According to GGA-PBEsol, Na6MnCl8 [Fm-3m] (-3% uniaxial strain along [110]) (remark: doubtful) has a CBM effective mass of 7.04 m_0.
At the PBE+D4 level, a sheet of In2SeS (+0.5% biaxial strain in its plane) shows a CBM effective mass of 0.21 m_0.
At the PW91 level, ordered Na0.4Li0.6F [I4/mmm, no. 139] (biaxial ε∥ = +3%, (001) plane) shows a CBM effective mass of 0.79 m_0.
At the PBEsol+D3 level, Cs2Pb2Cl3Br3 [P-4m2] shows a CBM effective mass of 0.22 m_0.
According to DFT-LDA, KLaO2 [R-3m, no. 166] (biaxial ε∥ = +2.4%, (10-10) plane) (remark: doubtful) has a CBM effective mass of 0.79 m_0.
At the GGA-PBEsol level, AlGaInP3 [Cm, no. 8] (biaxial ε∥ = -0.8%, (100) plane) shows a CBM effective mass of 0.34 m_0.
At the GGA-PBEsol level, potassium hexabromoselenate (K2SeBr6) [Fm-3m, no. 225] (biaxial ε∥ = +1.5%, (001) plane) shows a CBM effective mass of 0.32 m_0.
At the r²SCAN level, HfSiO4 [Pmc21] shows a CBM effective mass of 0.65 m_0.
According to r2SCAN+rVV10, TaSbO5 [I4mm] (remark: doubtful) has a CBM effective mass of 1.12 m_0.
According to r2SCAN+D3(BJ)-ATM, ordered InP0.25As0.75 [Cmm2, no. 35] has a CBM effective mass of 0.03 m_0.
According to GGA-PBE, SnSiO4 [F-43m] has a CBM effective mass of 0.47 m_0.
At the GGA-PBEsol level, a two-dimensional structure of SSeZr (both in-plane lattice constants changed by +2%) shows a CBM effective mass of 0.47 m_0.